Calculated properties

diamond cubic Si, substitutional C dopant adjacent to the Co interstitial (C_{Si}–Co_{i}), in its lowest form at each charge / DD-r2SCAN / lowest eigenvalue of the elastic dipole tensor in charge state 0 (positive for lattice expansion) -18.7 eV / intermediate principal elastic dipole component, charge 0 (sign convention: positive = expansive) -15.1 eV / highest principal component of the elastic dipole tensor, P_max (charge state 0, positive for expansion of the host) -10.5 eV
amorphous Ga-Zn oxide (Ga:Zn = 1:1), O atom (neighbours Ga at 1.81 Å (which has 4 O), Zn at 1.98 Å (4 O), Zn at 2.01 Å (4 O); 3.98 Å from the defect) at interstitial H (charge -1; as H on metal; nearest metals Zn at 1.6 Å, Zn at 2.0 Å, Zn at 3.2 Å, Ga at 3.2 Å and Zn at 3.5 Å) / LAK on r2SCAN geometries (remark: such values missed their lab check; a learned potential made the glass; usually not the lowest form at this charge; the sign means little, as η is near 1) / NQCC C_Q for ¹⁷O -5.22 MHz / η (EFG) 0.90
otherwise clean AlSb(110) surface, reaction H* + H* → H2(g) (recombinative desorption) at two bonded surface atoms (Al-H and Sb-H), 1.61 nm² cell / r2SCAN+rVV10 / Bader atomic charge Q(Sb) of the reacting atom in the transition-state structure -1.04 e / Bader atomic charge Q(Al) of the reacting atom in the transition-state structure 1.87 e
Ir(111), with a quarter layer of O in fcc hollows (2×2), surface Ir atom (bonded to 9 Ir, and to Cl of the adsorbate; 1.2 Å below the adsorbate-free surface's top heavy atom; one of 2 alike) beside intact adsorbed MoCl5, coverage 0.98 per nm² / r2SCAN on r2SCAN+rVV10 geometries (remark: may be in another magnetic state; at best metastable, as a reacted form is lower; a bond of the surface opens) / Ir Bader charge (ground state) 0.10 e / atoms-in-molecules (AIM) charge on Ir with the core vacancy present and its charge counted -0.06 e / initial-state Ir 4f7/2 CLS range over like atoms (max − min) 0.22 eV
GaN:Mg,Mo (6.25 and 2.08 cat%, respectively), layered hexagonal structure with the layers fixed flat, stress-free, one quasi-random Ga44Mg3MoN48 cell / GGA-PBEsol (remark: not checked against measurements) / energy difference from the wurtzite phase, E − E_wurtzite 391.2 meV per formula unit
fluorinated m-HfO2 (001) bearing 7.6 bridge-bonded F per nm², recoil ejection of Hf from the surface, kick 50° from the outward normal at a random open azimuth to the Hf atom, which has 4 Hf-O and 2 Hf-F bonds to the surface and lies 1.13 Å below the highest atom, 1.06 nm² cell at 0 K / r2SCAN molecular dynamics (remark: not checked against measurements) / estimated outward kinetic energy of the ejected HfO2 after a recoil of 41.04 eV 3.99 eV / estimated outward kinetic energy of the ejected HfO2 after a recoil of 55.8 eV 9.39 eV
outward diffusion of N at the Si-terminated tetragonal WSi2(112) surface, the most weakly bound atom of an adsorbed layer of 9.7 N atoms/nm² (8 per cell), with the others left on the surface, from its most stable site 2.15 to 4.3 Å deep to that up to 2.15 Å deep / rev-vdW-DF2 (remark: not checked against measurements; the layer reconstructs the surface, and other reconstructions may be lower) / overall energy barrier without zero-point correction 0.80 eV / shift in activation energy due to zero-point vibrations -0.02 eV / pre-exp. factor (300 °C) 7.6e+12 s⁻¹
SiO2 on InGaZnO4 (both amorphous), O atom (bonded to 1 Ga at 1.85 Å, 1 Zn at 1.92 Å and 1 In at 2.12 Å; 2.8 Å from the defect's centre; 4.1 Å into the amorphous InGaZnO4 from the interface) at an O vacancy (charge +2; 2.2 Å into the amorphous InGaZnO4 from the interface) in a stack / r2SCAN ΔSCF on HSE06 geometries (remark: atoms' shifts narrowly missed their lab check; one small model of the interface; includes a wider rearrangement of the stack; an unsure alignment; the defect has rebonded away from its first site) / O 1s CLS vs. mean BE inside defect-free a-InGaZnO4 0.16 eV
amorphous Ga-Zn-O with Ga:Zn = 1:5, O atom (neighbours Zn at 1.88 Å (which has 4 O), Zn at 1.90 Å (4 O), Zn at 1.90 Å (4 O)), defect-free, quenched sample 5, 1 eV broadening, energy scale calibrated to ZnO's measured peak / LAK with a full core hole on r2SCAN geometries (remark: such values missed their lab check; a learned potential made the glass) / O K-edge absorption onset at a cross section of 0.25 Mb 531.34 eV / centre of gravity of the oxygen K-edge X-ray absorption spectrum over 528–548 eV 538.71 eV / O K-edge XANES peak energy (peak 1 of 3) 534.6 eV / O K-edge XAS peak position (peak 2 of 3) 538.5 eV / O K-edge XANES peak position (peak 3 of 3) 546.7 eV
aqueous Si–N hydrolysis of the Si(OH)3-NHSiH3 cluster model of SiN_x with water as the attacking species, 1 further explicit water, in pure water, associative path / DLPNO-CCSD(T)/CBS//B3LYP-D4 plus ωB97M-V/SMD solvation (remark: this method missed its lab check; the change with temperature is unreliable; ωB97M-V's Si-N barriers are far below those from measured etch rates) / per-bond log10 TST rate (rate in s⁻¹) in water alone at T = 80 °C -4.7 / per-bond log10 TST rate (rate in s⁻¹) in water alone at T = 160 °C -3.0
aqueous protolytic equilibrium [Au(C5H7O2)(H2O)3]²⁺ ⇄ [Au(C5H7O2)(OH)(H2O)2]⁺ + H⁺, ligand, in any protonation state: acetylacetonate / ωB97M-V/SMD//B3LYP-D4 with no outer waters and a literature proton hydration energy (remark: this method missed its lab check; the method's mean absolute error on like measurements is 4.1 log units; a structure keeps a stray imaginary mode) / −log K_a at 25 °C -10.3 / standard Gibbs free energy of reaction at 25 °C -58.8 kJ mol⁻¹
C [Fd-3m], O substituting for C at an intrinsic stacking fault (ISF) on (111), charge 0 / PBEsol on rescaled r2SCAN geometries (VASP) (remark: not checked against measurements) / E_seg at the site nearest the fault plane, negative for binding -0.370 eV